First-principles data

| formula | system | method | remark | result |
|---|---|---|---|---|
| unpassivated GaAs(110) surface | etch step *AsH2 + *AsH → *As + AsH3(g) (AsH3 forming from AsH2 and a neighbouring AsH; once the site has reacted with 3 HCl), cell area 1.35 nm² | r²SCAN+rVV10 | charges from the smooth valence density | transition-state Bader charge q of the reacting hydrogen atom 0.02 e |
| amorphous Al₂O₃ surface with an OH density of 7.2 nm⁻² | reaction O-H* + InMe3 → O-InMe2* + CH4 (first ligand exchange), 1.11 nm² supercell | r²SCAN+rVV10 | one patch of a glass that a learned potential made | transition-state Bader charge of the reacting H atom 0.46 e; transition-state Bader charge of the reacting In atom 1.40 e; transition-state Bader charge of the reacting C atom -0.47 e |